DFT-HSE06 predicts that interstitial Cu in Ta3N5 in Cmcm has a d_NN(Cu–N) at q = +3 of 1.90 Å, a d_NN(Cu–N) at q = +2 of 1.91 Å and a d_NN(Cu–N) at q = +1 of 1.95 Å.